Calculated properties

Pb2Zn2S3Se (space group R-3m) was studied in r2SCAN, where its wavenumber of the lowest-lying optical phonon at the Brillouin zone centre (negative if imaginary) equals -114.9 1/cm.